First-principles data

We ran r2SCAN on N3NbTa2(10-10) surface (space group #190) (13.5-Å-thick slab) and found that its work function is 4.52 eV.
When Al2Cu(001) surface (space group #12) (13.5-Å-thick slab) is calculated with r2SCAN+rVV10 (remark: doubtful: it includes the strain energy of another functional's geometry), the surface energy is 0.95 J/m^2.
When fluorite-type barium chloride(110) surface (7.7-Å-thick slab) is calculated with PBE, the surface energy is 0.26 J/m^2.
When the (110) surface of zinc-blende HgSe (space group F-43m) (10.9 Å film) is calculated with PBEsol, the EA is 4.94 eV.
When the (110) surface plane of CrSi2 (chromium disilicide) (space group #139) (13.1-Å-thick slab) is calculated with PBE (remark: doubtful), the work function is 4.21 eV. In the lab, CrSi2 (C40, P6222) shows a work function of 3.9 eV.
We ran LDA on Ag_Zn (site 4 of 4) in ordered Mg0.375Zn0.625O (space group #8) (site fraction 1/10) (remark: doubtful: it includes the strain energy of another functional's geometry) and found that its energy of substitution is 4.13 eV.
We ran LAK on neutral Zr_i in ZrO2 (zirconia) (space group #137) (Zr-rich case, periodic cell with 24 atoms) (remark: doubtful: it includes the strain energy of another functional's geometry) and found that its E_f is 5.01 eV.
We ran PBEsol on ordered Cs0.5Rb0.5 (space group #11) and found that its atomic volume is 96.5 Å³ per atom.